DFT results

Calculations on praseodymium palladium silicide (PrPd2Si2) [No. 139] with r2SCAN (remark: not the ground state; doubtful: the cell isn't fully relaxed) yield a DOS within ~0.2 eV of E_F of 1.437 states/eV per atom, a spin polarization near the Fermi level of 62.23 % and a largest local magnetic moment (spin contribution) of 2.008 μB.

With HSE12s, we obtain for a (001)-oriented film of yttrium scandium telluride (YSc2Te4) (~13 Å thick, indexed on the ordered crystal's axes, outermost Te replaced by Se) a DOS within ~0.2 eV of E_F of 0.479 states/eV per atom.